With PBEsol ΔSCF on r²SCAN geometries, we obtain for a Hf atom (bonded to 8 O at 2.07 to 2.42 Å; 3.3 Å into the amorphous HfO2 from the electrode's outer plane) in a stack of sandwich of non-crystalline HfO2 between TiN(001) slabs (oxygen content raised by 5.2 atoms per nm²) (remark: atoms' shifts narrowly missed their lab check; one small model of the interface; the stack has a lower, rebuilt form; the oxide's binding energies are probably too high) a difference of the Hf 4f binding energy from that of gaseous HfF4 (the solid's counted from the Fermi level, and the gas's from the vacuum level) of -8.22 eV.